CCSD(T)//PBE0-D3(BJ) run on the gas-phase reaction SiH3(NiPr2) → SiH(NiPr2) + H2 finished: enthalpy of reaction at 298 K = 143.2 kJ/mol
PW6B95-D3(BJ)//ωB97X-D3(BJ) run on gas-phase formation of Ga(C2H5)2I and C2H6 from Ga(C2H5)3 and HI by protonolysis finished: ΔH_rxn at 298 K = -178.0 kJ/mol
ωB97M(2)//PBE0-D3(BJ) run on gas-phase reaction Ti(NEtMe)4 + SiH4 → TiH(NEtMe)3 + SiH3(NEtMe) (remark: not checked against measurements) finished: enthalpy of reaction at 298 K = 56.3 kJ/mol
r²SCAN-D4//PBE0-D3(BJ) run on gas-phase reaction PtMe2(cod) + HF → PtMeF(cod) + CH4, cod: 1,5-cyclooctadiene (remark: not checked against measurements) finished: enthalpy of reaction at 298 K = -61.4 kJ/mol
PW6B95-D3(BJ)//ωB97X-D3(BJ) run on vapor-phase conversion of Ga(CH3)3 and Al(C2H5)3 into Ga(C2H5)(CH3)2 and Al(C2H5)2(CH3) by exchange of ligands (remark: not checked against measurements) finished: ΔH_rxn at 298 K = -3.3 kJ/mol
PW6B95-D3(BJ)//ωB97X-D3(BJ) run on vapor-phase conversion of Si(CH3)4 and AlCl3 into SiCl(CH3)3 and Al(CH3)Cl2 by exchange of ligands (remark: not checked against measurements) finished: ΔH_rxn at 298 K = 23.3 kJ/mol
r²SCAN+rVV10//PBE0-D3(BJ) run on gas-phase reaction AlClF2 → AlF2 + Cl (remark: not checked against measurements) finished: enthalpy of reaction at 298 K = 477.7 kJ/mol
ωB97M-V//ωB97X-D3(BJ) run on vapor-phase conversion of WCl6 and SiH2I2 into WCl5I and SiH2ClI by exchange of ligands (remark: not checked against measurements) finished: ΔH_rxn at 298 K = 0.2 kJ/mol, reaction Gibbs free energy (T = 100 °C, p = 1 bar) = -7.5 kJ/mol, reaction Gibbs free energy (T = 200 °C, p = 1 bar) = -9.4 kJ/mol, reaction Gibbs free energy (T = 300 °C, p = 1 bar) = -11.3 kJ/mol, reaction Gibbs free energy (T = 400 °C, p = 1 bar) = -13.1 kJ/mol
PBE0-D3(BJ)//ωB97X-D3(BJ) run on the gas-phase protolysis RuCp2 + HCl → RuCpCl + CpH (remark: the same calculation in ωB97M-V missed its lab check on transition metals' reaction enthalpies) finished: ΔH_rxn at 298 K = 194.3 kJ/mol
PBE0-D3(BJ) run on the gas-phase reaction Li(OMe) → LiH + HCHO (remark: not checked against measurements) finished: enthalpy of reaction at 298 K = 239.6 kJ/mol, entropy of reaction, ΔS_rxn (T = 298 K, P = 1 bar) = 137 J/(mol K)
PW6B95-D3(BJ)//ωB97X-D3(BJ) run on the gas-phase ligand exchange Rh(CH2CHCH2)3 + SiH2Cl2 → RhH(CH2CHCH2)2 + SiHCl2CH2CHCH2 (remark: not checked against measurements) finished: ΔH_rxn at 298 K = 9.2 kJ/mol
ωB97M(2)//PBE0-D3(BJ) run on the gas-phase reaction Mo(CO)6 → Mo(CO)5 + CO (remark: the same calculation in ωB97M-V missed its lab check) finished: enthalpy of reaction at 298 K = 167.1 kJ/mol
r²SCAN-D4//ωB97X-D3(BJ) run on gas-phase insertion Pt(CH3)3Cp + SiH2 → Pt(SiH2CH3)(CH3)2Cp (remark: the same calculation in ωB97M-V missed its lab check on transition metals' reaction enthalpies) finished: ΔH_rxn at 298 K = -367.6 kJ/mol
ωB97M-V//PBE0-D3(BJ) run on gas-phase reaction InH2F → InH + HF (remark: not checked against measurements) finished: enthalpy of reaction at 298 K = 83.6 kJ/mol, ΔG (298 K, 1 bar) = 49 kJ/mol, ΔG (500 K, 1 bar) = 25 kJ/mol, ΔG (700 K, 1 bar) = 2 kJ/mol
ωB97M(2)//PBE0-D3(BJ) run on gas-phase reaction MoOF3 → MoOF2 + F finished: enthalpy of reaction at 298 K = 451.4 kJ/mol
ωB97M-V//PBE0-D3(BJ) run on the gas-phase reaction Ge(dmamp)2 + HF → GeF(dmamp) + Hdmamp, dmamp: 1-dimethylamino-2-methyl-2-propoxo (remark: not checked against measurements) finished: enthalpy of reaction at 298 K = -33.2 kJ/mol, ΔG (298 K, 1 bar) = -51 kJ/mol, ΔG (500 K, 1 bar) = -65 kJ/mol, ΔG (700 K, 1 bar) = -78 kJ/mol
rev-vdW-DF2//PBE0-D3(BJ) run on gas-phase reaction Al(CH3CH(CH2)CH3)2Br → Al(CH3CH(CH2)CH3)(CH3CHCH2)Br + CH3 (remark: not checked against measurements) finished: enthalpy of reaction at 298 K = 306.6 kJ/mol
PW6B95-D3(BJ)//ωB97X-D3(BJ) run on the gas-phase silylation SiHCl3 + Si2H6 → SiH3SiHCl2 + SiH3Cl (remark: not checked against measurements) finished: ΔH_rxn at 298 K = 7.3 kJ/mol
CCSD(T)//PBE0-D3(BJ) run on gas-phase reaction CH3C(CH3)2CH3 → CH3C(CH2)(CH3)CH3 + H (remark: not checked against measurements) finished: enthalpy of reaction at 298 K = 427.9 kJ/mol
r²SCAN-D4//ωB97X-D3(BJ) run on gas-phase reaction between MoO2F2 and CH3 yielding MoO2F and CH3F by abstraction (remark: the same calculation in ωB97M-V missed its lab check on transition metals' reaction enthalpies) finished: ΔH_rxn at 298 K = 120.9 kJ/mol
r²SCAN-D4//PBE0-D3(BJ) run on gas-phase reaction WCp2H2 + H2 → WCpH3 + CpH (remark: not checked against measurements; a ground state's spin is unsure) finished: enthalpy of reaction at 298 K = 325.1 kJ/mol
ωB97M-V//ωB97X-D3(BJ) run on reaction GeCl4(g) + SiH2Cl2(g) → GeCl3SiHCl2(g) + HCl(g) (remark: not checked against measurements) finished: ΔH_rxn at 298 K = 46.8 kJ/mol, reaction Gibbs free energy (T = 100 °C, p = 1 bar) = 47.6 kJ/mol, reaction Gibbs free energy (T = 200 °C, p = 1 bar) = 48.7 kJ/mol, reaction Gibbs free energy (T = 300 °C, p = 1 bar) = 49.9 kJ/mol, reaction Gibbs free energy (T = 400 °C, p = 1 bar) = 51.1 kJ/mol
optB88-vdW//PBE0-D3(BJ) run on gas-phase reaction cyclo[CH(CH2CH3)CH2CH2CH2CH2CH2] → cyclo[C(CH2CH3)CH2CH2CH2CH2CH] + H2 (remark: not checked against measurements) finished: enthalpy of reaction at 298 K = 98.4 kJ/mol
r²SCAN-D4//ωB97X-D3(BJ) run on gas-phase oxidative addition MoCp2 + H2 → MoH2Cp2 (remark: the same calculation in ωB97M-V missed its lab check on transition metals' reaction enthalpies) finished: ΔH_rxn at 298 K = -119.7 kJ/mol